Computed values

Crystal; Symmetry; Functional; ΔE_mix vs. P6222 WSi2 and P6222 WGe2 [meV per atom]
W3SiGe5; C2; optB88-vdW; 17.82